Simulation summary

CdZn₄S₅ (R3m), on the lattice of CdZn4Se5 by PBEsol -> mean distance to the nearest neighbour 2.444 Å, mean distance from the S site to its 4 nearest neighbours 2.482 Å
InTe, isolated sheet, -1% biaxial strain in its plane by HSE03 -> calculated band gap 2.0 eV
B1 SiC by PBE (remark: doubtful: it includes the strain energy of another functional's geometry) -> energy of formation 0.5 eV/atom; vs observed: SiC (β, cubic, F-43m): formation enthalpy -65.3 kJ/mol (298 K)
Hf2ZrS6 (P-3m1), +0.75% uniaxial strain along [1-100] by r2SCAN+D3(BJ) -> volume 23 Å³/atom
TiO₂ (Pnma), +2.25% shear strain between [100] and [001] by GFN1-xTB (tight binding) (remark: doubtful: it relaxed to a cell whose proportions differ from the given one's by over 8%; without LO-TO splitting) -> top optical phonon 818 cm-1; vs observed: unstrained TiO2 (rutile, P42/mnm): highest zone-centre phonon 826 cm⁻¹ (single crystal, B2g mode)
RuPtNi2 (R-3m) by PBEsol -> volume 12 Å³/atom
Sn₂SSe, isolated sheet, +2.4% uniaxial strain along a shortest lattice vector by HSE06@PBE -> electron affinity 3.4 eV
LiBiH₆ (R3̄) by PET-MAD-S 1.6 (machine-learned potential) -> energy of formation 0.5 eV/atom